DFT results

Calculations on the (11-20) surface of IrCo2Ni (#187) (d_slab = 5.2 Å) with PET-OMat-S (machine-learned potential) yield an E_surf of 2.53 J m-2.
Calculations on a neutral Hf vacancy (7-fold site) in Hf2Te3 (R-3) (30-atom cell, Te-rich) with r2SCAN+D3(BJ) (remark: doubtful: it includes the strain energy of another functional's geometry) yield a formation energy E_f of -1.06 eV.
Calculations on the (0 1 0) surface of Cd2HgO3 (#44) (d_slab = 16.2 Å) with HSE (remark: doubtful: it includes the strain energy of another functional's geometry) yield an E_surf of 0.76 J m-2.
Calculations on the (1 1 0) surface of AlSb (aluminium antimonide) (#136) (d_slab = 13.3 Å) with SOGGA yield a theoretical direct band gap of 0.633 eV. As measured, bulk AlSb (F-43m) has a smallest direct gap of 2.22 eV (300 K, optical).
With r²SCAN, we obtain for Fe3Pt6MnNi2 (#12) (remark: not the ground state) a ΔH_f of -0.35 eV/atom.
Calculations on a (110)-oriented slab of ErPd2Sn (thickness: approx. 9 Å) with GGA-PBEsol yield a maximum spin magnetic moment on a single atom of 2.553 μB.
Calculations on Sr3CaAg8 (#5) with r²SCAN yield a near-Fermi-level density of states (DOS, window half-width ≈ 0.4 eV) of 0.376 states/eV per atom and an energy of mixing ΔE_mix (reference states: CaAg2 and SrAg2, both in space group Imma) of 4.442 meV/atom.
With GGA-PBEsol, we obtain for MgTiGa2 (#123) a near-Fermi-level density of states (DOS, window half-width ≈ 0.4 eV) of 0.427 states/eV per atom.